Computed values

rhombohedral CaSrC2O6 (R-3, #148); MACE-MPA-0 (machine-learned potential) (remark: doubtful: the cell and its end members may not have kept one structure); mixing energy relative to CaCO3 and SrCO3 in the R-3c structure -2.168 meV/atom